CaTi2SnO6 (Fm-3m) by TPSS => calculated minimum direct band gap 1.518 eV
orthorhombic LaHfNO2 (Imma) by SevenNet-l3i5 (machine-learned potential) => V/N 14.0 Å3/atom
B2 CuPd, (001) in-plane biaxial strain of -2% by DFT-PBEsol (remark: without LO-TO splitting) => highest-frequency Γ mode without LO–TO splitting 233 cm^-1
hexagonal AlN (P63/mmc) by r2SCAN+D3(BJ) => arithmetic mean of the Voigt and Reuss shear moduli 203.3 GPa, Young's modulus E in the Hill approximation 486.8 GPa, total energy per atom referenced to the wurtzite (B4) structure 324.9 meV/atom [experiment: AlN (P63mc): shear modulus 127 GPa (ceramic, hot pressed, 1% porosity), Young's modulus 340 GPa (98% AlN ceramic)]
K2AgGaCl6 (Fm-3m), -0.5% biaxial strain in the (111) plane by HSE06@PBE => calculated VBM–CBM gap 2.04 eV
monoclinic WVSe4 (P21/c), nonmagnetic calculation by DFT-PBEsol => V/N 18.7 Å3/atom
tetragonal Pb3Zr2O7 (I4/mmm), 12 GPa by DFT-PBEsol => reciprocal of the direction-averaged inverse hole effective mass 0.480 mₑ
trigonal VSSe (P-3m1) by PBE+D3(BJ) => N(E_F) 0.262 states/eV per atom, DOS spin polarization near E_F -29.36 %, max. atomic spin moment m_s 0.774 μ_B
trigonal HgZnSSe (P3m1) by DFT-PBEsol => minimum optical phonon frequency ω_min at the Γ point (imaginary modes negative) 31.54 cm^-1
monoclinic ordered Ga1.5Al0.5O3 (Cm) by DFT-PBEsol => reciprocal of the direction-averaged inverse hole effective mass 3.902 mₑ
orthorhombic CaMgAsI (Pmm2), (001) in-plane biaxial strain of +2% by DFT-PBEsol => calculated VBM–CBM gap 1.04 eV
W3Mo5N8 (P3m1), at 6 GPa by MACE-MPA-0 (machine-learned potential) => V/N 9.8 Å3/atom